{"formula": "Li2 O4 Sr1 Ti1", "sg": "I-42m", "xc": "r2SCAN, for one domain at 0 K", "absolute c-axis piezoelectric strain coefficient d33 [pC/N]": 0.0}
{"formula": "CH2N2", "sg": "Fdd2", "xc": "r2SCAN, for one domain at 0 K", "absolute c-axis piezoelectric strain coefficient d33 [pC/N]": 1.3}
{"formula": "wurtzite LiF", "sg": "P63mc", "xc": "r2SCAN, for one domain at 0 K", "absolute c-axis piezoelectric strain coefficient d33 [pC/N]": 30.9}
{"formula": "B1 O9 Sm3 W1", "sg": "P63", "xc": "r2SCAN, for one domain at 0 K", "absolute c-axis piezoelectric strain coefficient d33 [pC/N]": 1.7}
{"formula": "Mg3GaN3", "sg": "R3m", "xc": "r2SCAN, for one domain at 0 K", "absolute c-axis piezoelectric strain coefficient d33 [pC/N]": 0.2}
{"formula": "H2 K1 O4 P1", "sg": "Fdd2", "xc": "r2SCAN, for one domain at 0 K", "absolute c-axis piezoelectric strain coefficient d33 [pC/N]": 2.1}
{"formula": "B1 Ba1 H5", "sg": "P63mc", "xc": "r2SCAN, for one domain at 0 K", "absolute c-axis piezoelectric strain coefficient d33 [pC/N]": 38.6}
{"formula": "CaNH", "sg": "Pnma", "xc": "a symmetry test for piezoelectricity", "absolute c-axis piezoelectric strain coefficient d33 [pC/N]": 0.0, "maximum electromechanical coupling coefficient k_t² [%]": 0.0, "largest d33 over all crystal orientations [pC/N]": 0.0, "largest e33 over all crystal orientations [C/m2]": 0.00, "largest transverse piezoelectric stress coefficient e31,f of a film clamped in plane [C/m2]": 0.00, "largest g33 over all crystal orientations [mV m/N]": 0}
{"formula": "CaCO3", "sg": "P6322", "xc": "r2SCAN, for one domain at 0 K", "absolute c-axis piezoelectric strain coefficient d33 [pC/N]": 0.0}
{"formula": "Br4 Li2 Mg1", "sg": "Pc", "xc": "r2SCAN, for one domain at 0 K", "absolute c-axis piezoelectric strain coefficient d33 [pC/N]": 15.9}
{"formula": "Ba1 C1 F1 Li1 O3", "sg": "P-6", "xc": "r2SCAN, for one domain at 0 K", "absolute c-axis piezoelectric strain coefficient d33 [pC/N]": 0.0}
{"formula": "Cu1 La3 S7 Sn1", "sg": "P63", "xc": "r2SCAN, for one domain at 0 K", "absolute c-axis piezoelectric strain coefficient d33 [pC/N]": 66.0}
{"formula": "K4Ga3AlSi4O16", "sg": "I-4", "xc": "PBEsol, for one domain at 0 K", "absolute c-axis piezoelectric strain coefficient d33 [pC/N]": 0.0}
{"formula": "B1 H4 K1", "sg": "F-43m", "xc": "PBEsol, for one domain at 0 K", "absolute c-axis piezoelectric strain coefficient d33 [pC/N]": 0.0}
{"formula": "N3 P1 Ti1", "sg": "Pmc21", "xc": "r2SCAN, for one domain at 0 K", "absolute c-axis piezoelectric strain coefficient d33 [pC/N]": 4.9}
{"formula": "Bi3 Br2 Li1 O4", "sg": "Amm2", "xc": "r2SCAN, for one domain at 0 K", "absolute c-axis piezoelectric strain coefficient d33 [pC/N]": 11.1}
{"formula": "SrCO3", "sg": "Ama2", "xc": "r2SCAN, for one domain at 0 K", "absolute c-axis piezoelectric strain coefficient d33 [pC/N]": 15.1}
{"formula": "Ba1 H4 Mg1", "sg": "Cmcm", "xc": "a symmetry test for piezoelectricity", "absolute c-axis piezoelectric strain coefficient d33 [pC/N]": 0.0, "maximum electromechanical coupling coefficient k_t² [%]": 0.0, "largest d33 over all crystal orientations [pC/N]": 0.0, "largest e33 over all crystal orientations [C/m2]": 0.00, "largest g33 over all crystal orientations [mV m/N]": 0, "piezoelectric d coefficient for hydrostatic loading [pC/N]": 0.0}
{"formula": "Ho1 Na1 O6 Ti2", "sg": "Pbcm", "xc": "a symmetry test for piezoelectricity", "absolute c-axis piezoelectric strain coefficient d33 [pC/N]": 0.0, "maximum electromechanical coupling coefficient k_t² [%]": 0.0, "largest d33 over all crystal orientations [pC/N]": 0.0, "largest e33 over all crystal orientations [C/m2]": 0.00, "largest transverse piezoelectric stress coefficient e31,f of a film clamped in plane [C/m2]": 0.00, "largest g33 over all crystal orientations [mV m/N]": 0}
{"formula": "Na3 P1 S4", "sg": "Pmn21", "xc": "r2SCAN+rVV10, for one domain at 0 K", "absolute c-axis piezoelectric strain coefficient d33 [pC/N]": 44.7}
{"formula": "Ga2 N4 Zn1 Zr1", "sg": "R3m", "xc": "r2SCAN+rVV10, for one domain at 0 K", "absolute c-axis piezoelectric strain coefficient d33 [pC/N]": 1.5}
{"formula": "wurtzite LiCl", "xc": "r2SCAN, for one domain at 0 K", "absolute c-axis piezoelectric strain coefficient d33 [pC/N]": 18.2}
{"formula": "Cs2LiSbS4", "sg": "I-42m", "xc": "r2SCAN+rVV10, for one domain at 0 K", "absolute c-axis piezoelectric strain coefficient d33 [pC/N]": 0.0}
{"formula": "Na1 O3 Rb1 Si1", "sg": "Pna21", "xc": "r2SCAN, for one domain at 0 K", "absolute c-axis piezoelectric strain coefficient d33 [pC/N]": 6.1}